- tetragonal NaTl2GdF6 (#87): DFT-r2SCAN other spins edge below the valence band top 0.01 eV, other spins edge above the conduction band bottom 0.04 eV
- Pb2GdAl3O8 (Pn-3m): DFT-r2SCAN other spins edge below the valence band top 0.06 eV, other spins edge above the conduction band bottom 0.03 eV
- monoclinic K2PuS3 (#12): r2SCAN+rVV10 other spins edge below the valence band top 0.73 eV, other spins edge above the conduction band bottom 1.32 eV
- rhombohedral K6TlF12 (#148): DFT-r2SCAN other spins edge below the valence band top 0.01 eV, other spins edge above the conduction band bottom 3.31 eV